Calculated properties

With MS-PBEl, we obtain for Ba5P4 (Cmce, #64) a formation enthalpy of -1.13 eV atom⁻¹.
Calculations on Ti4Al3Ag (I4/mmm, #139) with EAM (force field) yield an arithmetic mean of the Voigt and Reuss shear moduli of 21.83 GPa, a Hill Young's modulus E_H of 59.02 GPa, a frequency of the highest optical mode at Γ in the computed cell of 283.9 cm⁻¹, an excess enthalpy over a mechanical mixture of P4/mmm TiAl and P4/mmm TiAg of -7.943 meV per atom, a Poisson's ratio (Voigt–Reuss–Hill average) of 0.352 and a longitudinal sound velocity v_l (polycrystalline) of 4.616 km/s.